Q: What does LAK on r2SCAN geometries give for an H atom (neighbours Zn at 1.71 Å (which has 4 O), In at 1.86 Å (5 O); nearest O at 2.43 and 2.66 Å) at interstitial H (charge -1; as H on metal; nearest metals Zn at 1.7 Å, In at 1.9 Å, Zn at 2.6 Å, Zn at 3.4 Å and Ga at 3.4 Å) in amorphous InGaZnO4 (remark: such values missed their lab check, which had only other elements; a learned potential made the glass; usually not the lowest form at this charge)?
A: The quadrupolar coupling C_Q(²H) is 0.081 MHz and the quadrupolar asymmetry parameter ηQ is 0.07.